DFT results

formula & space group & case & theory & remark & result \\
\hline
Mg$_4$Au$_5$Al(1 1 0) surface & P4/mmm & 9.2 Å film & LDA & - & density of states within about 0.2 eV of the Fermi energy 0.317 states/eV per atom \\
CsRbAg$_2$HfSe$_4$ & P2 & neutral vacancy on the Hf sublattice (V$_{\mathrm{Hf}}$), 36-atom cell & r²SCAN & - & calculated largest E$_g$ near the Fermi energy 1.568 eV; calculated HOMO-LUMO gap 0.154 eV \\
BaReF$_6$ & R-3m & - & HSE & - & largest on-site spin moment 1.798 μ_B \\
Al$_7$P$_2$As$_3$Sb$_2$ & R3m & Si atom occupying a P lattice site (Si$_{\mathrm{P}}$) (site 2 of 2), 1 in 8 & r²SCAN+rVV10 & - & energy of substitution 1.94 eV \\
Ta3V7Ge6 & P-62m & In substituting for Ge (next to 2 Ge, 2 Ta and 7 V), 1 in 12 & r²SCAN & - & energy of substitution 1.89 eV \\
Ti$_2$InN MAX phase & - & Cd atom occupying an In lattice site (Cd$_{\mathrm{In}}$), 1 in 8 & LDA & - & density of states within about 0.4 eV of the Fermi energy 0.525 states/eV per atom \\
Y$_6$ZnTe$_3$S$_2$ & C2/m & I atom occupying a Te lattice site (I$_{\mathrm{Te}}$) (site 1 of 2), 1 in 9 & optB88-vdW & - & density of states within about 0.4 eV of the Fermi energy 0.454 states/eV per atom \\
YPdSn & P31m & Pt substituting for Pd (next to 6 Sn and 3 Y), 1 in 9 & v2-sregTM & - & density of states within about 0.4 eV of the Fermi energy 0.408 states/eV per atom \\
Hf$_5$Ru$_4$Co(1 1 0) surface & P4/mmm & 6.8 Å film & GGA-PBEsol & - & density of states within about 0.2 eV of the Fermi energy 0.695 states/eV per atom \\
MgCuInTe$_3$ & Cm & - & r²SCAN & - & lattice parameter a 14.81 angstrom; b 4.467 angstrom; unit cell dimension c 6.302 angstrom \\
Bi2SbTe & R-3m & (10-10) surface, 6.6 Å film & r²SCAN & - & calculated VBM–CBM gap 0.00 eV \\
ordered AgBr$_{0.5}$Cl$_{1.5}$ & Pm & 2D sheet, 5 layers & r²SCAN+D4 & - & density of states within about 0.2 eV of the Fermi energy 0.797 states/eV per atom \\
Pd$_6$Ag$_2$B(1 1 1) surface & Fm-3m & 13.9 Å film & HSE12s & - & density of states within about 0.2 eV of the Fermi energy 0.196 states/eV per atom \\
TlAsSe3 & P21 & neutral As vacancy, 40-atom cell & GGA-PBEsol & - & calculated largest E$_g$ near the Fermi energy 0.614 eV; calculated HOMO-LUMO gap 0.000 eV \\
In$_4$AlP$_2$Sb$_3$(0 1 0) surface & Imm2 & 8.8 Å film & r²SCAN+D3(BJ) & doubtful: it includes the strain energy of another functional's geometry & surface energy 0.65 J/m2 \\
Na$_2$MgSnSe$_4$ & I-4 & - & PET-OMAD-S (machine-learned potential) & - & wavenumber of the lowest-lying optical phonon at the Brillouin zone centre (negative if imaginary) 59.37 cm⁻¹ \\